Calculated properties

Al2Sc (Fd-3m), 0.2 at.% excess Al; RPBE + dilute-defect thermodynamics (remark: the same calculation in r2SCAN missed its lab check on diffusion in compounds; a lower path may exist); Arrhenius activation energy of diffusion by Al interstitials at 300 °C, including defect formation and migration: 3.26 eV; Arrhenius activation energy of diffusion by Sc interstitials at 300 °C, including defect formation and migration: 6.04 eV